First-principles data

Sc₅SiTe₄(110) slab (I4/m) by r2SCAN+rVV10 => work function 3.38 eV
GeTe₂Y₃(103) slab (Immm) by r2SCAN+rVV10 => work function 3.19 eV
vanadium aluminum boride V₂AlB₆ (P6/mmm), (303̄2)-oriented surface by r²SCAN => work function 4.51 eV
Sr3MgZn3 (Cmcm), (010) surface by r²SCAN => work function 2.22 eV
intermetallic Pt₂ZnGa(101) slab (P4/mmm) by r2SCAN+rVV10 => work function 4.92 eV
cesium chromium telluride Cs₂Cr₃Te₆ (C2/m), (101̄)-oriented surface by r²SCAN => work function 4.04 eV
yttrium germanide Y₁₁Ge₁₀ (I4/mmm), (103)-oriented surface by r²SCAN => work function 2.91 eV
zirconium phosphide Zr₃P (P4₂/n), (310)-oriented surface by r²SCAN => work function 3.25 eV
potassium copper arsenide KCu₄As₂ (R3̄m), (0001)-oriented surface by r2SCAN+rVV10 => work function 1.59 eV
intermetallic SrCaZn(001) slab (P4/nmm) by r²SCAN => work function 2.78 eV
intermetallic Mg₂Pd₅Al(100) slab (Pbam) by r²SCAN => work function 4.09 eV
intermetallic TiWRe(001) slab (Cmcm) by r²SCAN => work function 4.75 eV
B27 iron monoboride(211) slab by r²SCAN => work function 4.80 eV [expt.: FeB (Pnma): work function 3.6 eV]
intermetallic PdIn₂(331) slab (Fm3̄m) by r²SCAN => work function 4.26 eV
intermetallic Y₄Mg₃Zn(110) slab (P4/mmm) by r²SCAN => work function 3.61 eV
intermetallic ScTc(111) slab (Pmma) by r²SCAN => work function 3.42 eV